| Crystal | Space group | Case | Method | Remark | Result |
|---|---|---|---|---|---|
| non-crystalline InGaZnO4 | - | Zn atom (bonded to 4 O; 3.63 Å from the defect) at interstitial H (charge +1; as a hydroxyl; nearest metals Ga at 2.5 Å, Zn at 2.5 Å, Zn at 2.7 Å, Ga at 2.8 Å and Ga at 3.0 Å) | LAK on r2SCAN geometries | such values missed their lab check; a learned potential made the glass; includes a lasting rearrangement of the glass; the sign means little, as η is near 1 | QCC C_Q for Zn-67 -19.9 MHz |
| amorphous InGaZnO_x (In/Ga/Zn molar ratio 2/1/2) | - | O atom (bonded to 1 In and 2 Ga; 2.43 Å from the defect) at interstitial H (charge -1; as H on metal; nearest metals In at 1.8 Å, In at 2.0 Å, In at 3.0 Å, Ga at 3.0 Å and Zn at 3.2 Å) | DFT-r2SCAN | such values missed their lab check; a learned potential made the glass; usually not the lowest form at this charge | oxygen-17 quadrupolar coupling C_Q -3.30 MHz; EFG tensor asymmetry 0.68 |
| cubic W | Pm-3n, #223 | Ru diffusing by the vacancy mechanism, substitutional on the W site, paired with V_W | DFT-r2SCAN | not checked against measurements | migration barrier in all three dimensions 3.24 eV; highest saddle-point energy for solute jumps, relative to the most stable solute–vacancy pair 3.20 eV; E_b(solute–vacancy), with E_b > 0 for attraction 0.22 eV |
| aqueous conversion of [Y(NO3)(H2O)7]²⁺ (capped square antiprismatic, singlet, ligand bound by 2 O) to [Y(NO3)(H2O)6]²⁺ (square antiprismatic, singlet, ligand bound by 2 O) | - | balanced by liquid water; ligand, in any protonation state: nitrate | PBE0-D3(BJ)/SMD//B3LYP-D4 with no outer waters | not checked against measurements | Gibbs energy change under standard-state conditions at 25 °C -6.9 kJ mol⁻¹ |
| Mo(110), with half a layer of O in threefold hollows (2×1) | - | C atom (in CHO2; bonded to H and 2 O) of reacted HCOOH (split into CHO2 (on Mo) and H (on O)), coverage 0.89 per nm² | PBEsol ΔSCF on r2SCAN+rVV10 geometries | not checked against measurements; other products may be lower | C 1s core-electron binding energy shift (ΔCEBE) relative to C attached to H and 2 O in an isolated HCOOH molecule, after adding the adsorbate-free slab's work function -3.52 eV |
| amorphous InGaZnO_x (In/Ga/Zn molar ratio 4/1/1) | - | In atom (neighbours O at 2.03, 2.06, 2.06 and 2.11 Å; nearest metal Zn at 3.15 Å; 2.37 Å from the defect) at an O vacancy (charge +2; the missing O was bonded to 3 In and 1 Ga; nearest metals In at 2.2 Å, In at 2.4 Å, Ga at 2.6 Å, In at 2.8 Å and In at 3.8 Å) | HSE06 on r2SCAN geometries | such values missed their lab check, which had only other elements; a learned potential made the glass; the sign means little, as η is near 1 | ¹¹⁵In quadrupolar coupling constant C_Q -222 MHz; EFG tensor asymmetry 0.99 |
| c-Si | - | Al-vacancy complex (AlSi–VSi), total spin moment of 1 μB in the 0 charge state and 2 μB in the -1 charge state | DFT-HSE06 | the spin is unsure; such energies were too low in their lab check | vertical optical emission energy, conduction band to defect, charge 0 before capture 0.65 eV; Franck-Condon photoionization energy for electron release from charge -1 0.78 eV; photon energy of vertical emission on hole capture at charge -1, if radiative 0.36 eV; vertical optical transition energy for hole ionization at q = 0 0.49 eV |
| the gas-phase dissociative ionization e⁻ + TaH2Cl2 → TaHCl2 + H⁺ + 2 e⁻ | - | - | B2GP-PLYP-D3(BJ)//ωB97X-D3(BJ) | not checked against measurements | thermochemical threshold at 0 K 16.52 eV |
| gaseous CrO2F | - | name: fluorodioxochromium | binary-encounter-Bethe (BEB) theory on Hartree-Fock orbitals with an ωB97M-V threshold | not checked against measurements; its ionization threshold is unsure; Hartree-Fock's electronic state may differ from DFT's | maximum total electron ionization cross section σ_max 5.94 Å²; position of the maximum in the electron ionisation cross-section 118 eV |
| AbA/CaC/AbA/BaB-stacked 4-layer WSe2 | - | anion positions in capital letters, lowest atomic plane first | optB86b-vdW | not checked against measurements | interlayer distance between the facing atomic planes of layers 1 and 2 from the bottom 3.200 angstrom; interlayer distance between the facing atomic planes of layers 2 and 3 from the bottom 3.200 angstrom; interlayer distance between the facing atomic planes of layers 3 and 4 from the bottom 3.189 angstrom |
| Al in place of one Co atom 3.0 Å below the Co/Si-terminated CoSi(100) surface | - | - | RPBE on rescaled rev-vdW-DF2 geometries | the same calculation in rev-vdW-DF2 missed its lab check on pure metals; the clean slab may be magnetic | energy to replace one cobalt atom with aluminum, using solid aluminum and ferromagnetic solid cobalt as reservoirs 1.19 eV |
| bare ruthenium(0001) | - | reaction HfCp(NMe2)3 → C11H22HfN3* + H* (by C-H scission; HfCp(NMe2)3 = (cyclopentadienyl)tris(dimethylamido)hafnium) at a full inhibitor layer of isopropanol (bound by iPrOH → C3H7O* + ½ H2; 3.8 per nm²), less one molecule per cell,, 1.57 nm² periodic slab model | rev-vdW-DF2//r2SCAN+rVV10 | not checked against measurements; the inhibitors move aside, over an unknown barrier | reaction energy to the adsorbed products, relative to the separated reactants -1.20 eV |